Simulation summary

We ran MACE-MPA-0 (machine-learned potential) on hexagonal Zn6TiSc2 in No. 191 and found that its shear modulus (Hill average) is 55.12 GPa, its Young's modulus (Hill average) is 135.0 GPa, its elastic constant C11 is 184.0 GPa, its elastic constant C12 is 46.20 GPa, its elastic constant C13 is 43.30 GPa and its elastic constant C33 is 118.2 GPa.
When tetragonal Al2Cu2PtIrHf2 in No. 115 is calculated with PET-MAD-S 1.6 (machine-learned potential), the shear modulus (Hill average) is 38.21 GPa, the Young's modulus (Hill average) is 106.2 GPa, the elastic constant C11 is 216.9 GPa, the elastic constant C12 is 122.8 GPa, the elastic constant C13 is 142.4 GPa and the elastic constant C33 is 195.8 GPa.
When rhombohedral Ga7P3As3Sb in No. 160 is calculated with MACE-MPA-0 (machine-learned potential), the shear modulus (Hill average) is 35.23 GPa, the Young's modulus (Hill average) is 90.04 GPa, the elastic constant C11 is 117.5 GPa, the elastic constant C12 is 42.43 GPa, the elastic constant C13 is 38.87 GPa and the elastic constant C33 is 133.5 GPa.
We ran PET-OMAD-S (machine-learned potential) on orthorhombic InAlPBi in No. 17 and found that its shear modulus (Hill average) is 21.69 GPa, its Young's modulus (Hill average) is 56.97 GPa, its Poisson's ratio (Hill average) is 0.313, its longitudinal speed of sound in a polycrystal is 3.762 km/s, its transverse speed of sound in a polycrystal is 1.961 km/s and its elastic Debye temperature is 214.9 K.